{"formula": "Ag3F2", "sg": "Immm, orthorhombic", "xc": "r²SCAN", "magnetic moment [μB/atom]": 0.00}
{"formula": "YIr2", "sg": "P63/mmc", "case": "wavelength: 633, thickness: 10", "xc": "r2SCAN, from the optical spectrum", "plasma energy of the free electrons [eV]": 1.80}
{"formula": "CaZn2N2", "sg": "P-3m1, trigonal", "case": "temperature: 300, mass of: Ca, mass: 173.0", "xc": "Boltzmann equation in PET-MAD, on a structure that the potential relaxed and DFT didn't, with Ca's mass set to 173", "share of the lattice thermal conductivity that is tunnelling between modes at 300 K by the Boltzmann equation in a learned potential, with one element's mass changed [%]": 2, "share of the heat-carrying phonons' scattering that is by four-phonon collisions at 300 K by the Boltzmann equation in a learned potential, with one element's mass changed [%]": 7, "free path beyond which half of the heat is carried at 300 K by the Boltzmann equation in a learned potential, with one element's mass changed [nm]": 53.6}
{"formula": "cadmium tellurite", "sg": "Pnma, orthorhombic", "case": "temperature: 300", "xc": "Boltzmann equation in PET-MAD, on a structure that the potential relaxed and DFT didn't", "mean lattice thermal conductivity at 300 K by the Boltzmann equation in a learned potential [W/(m K)]": 3.31, "lattice thermal conductivity in its best direction at 300 K by the Boltzmann equation in a learned potential [W/(m K)]": 3.67, "lattice thermal conductivity in its worst direction at 300 K by the Boltzmann equation in a learned potential [W/(m K)]": 2.92, "ratio of the best direction's lattice thermal conductivity to the worst's at 300 K by the Boltzmann equation in a learned potential": 1.26, "mean lattice thermal conductivity with one isotope of each element at 300 K by the Boltzmann equation in a learned potential [W/(m K)]": 3.33, "mean width of the phonons, as a share of their frequency, at 300 K by the Boltzmann equation in a learned potential [%]": 3.5}
{"formula": "NaIrB", "sg": "P4/nmm, tetragonal", "xc": "r2SCAN, for the best-conducting or the mean polarisation", "photon energy at which transitions between bands give an ε2 of 1 for the best-conducting or the mean polarisation [eV]": 0.43}
{"formula": "PtHf2Se4S2", "sg": "P3m1, trigonal", "xc": "Boltzmann equation in r2SCAN+D4", "mean lattice thermal conductivity at 300 K by the Boltzmann equation in r2SCAN [W/(m K)]": 17.95}
{"formula": "Ba(N3)Cl", "sg": "P21/m", "xc": "r2SCAN+rVV10", "formation energy [eV/atom]": -1.15}
{"formula": "Sn2TeI2", "sg": "R-3m, rhombohedral", "xc": "HSE06+D3", "formation energy [eV/atom]": -0.42}
{"formula": "ScW2C", "sg": "I4/mmm, tetragonal", "xc": "r2SCANh", "magnetic moment [μB/atom]": 0.00}
{"formula": "copper chromium disulfide", "sg": "R3m, rhombohedral", "xc": "r2SCAN+rVV10", "formation energy [eV/atom]": -0.78}
{"formula": "Ca2MgTeO6", "sg": "R-3, rhombohedral", "xc": "a symmetry test for piezoelectricity", "size of the longitudinal piezoelectric coefficient d along c [pC/N]": 0.0, "largest coupling of a longitudinal thickness vibration [%]": 0.0, "largest longitudinal piezoelectric strain coefficient [pC/N]": 0.0, "largest longitudinal piezoelectric stress coefficient [C/m²]": 0.00, "largest transverse coefficient e31,f of a clamped film [C/m²]": 0.00, "largest longitudinal piezoelectric voltage coefficient [mV m/N]": 0}
{"formula": "Cs2SiOS2", "sg": "C2/m, monoclinic", "xc": "r2SCAN+rVV10", "volume [Å³/atom]": 29.7}
{"formula": "Cs2AlH5", "sg": "P4/mmm", "xc": "B3LYP", "magnetic moment [μB/atom]": 0.00}
{"formula": "strontium iodide", "sg": "Pnma, orthorhombic", "xc": "HSE06", "theoretical band gap [eV]": 4.70}
{"formula": "BaIr2Si2", "sg": "I4/mmm, tetragonal", "xc": "r²SCAN", "density [g/cm³]": 9.35, "energy above competing phases [meV/atom]": 57, "cohesive energy [eV/atom]": 6.03, "states at Fermi level [per eV per atom]": 0.20}
{"formula": "K3ScCl6", "sg": "P21/c, monoclinic", "xc": "r2SCAN+rVV10", "magnetic moment [μB/atom]": 0.00}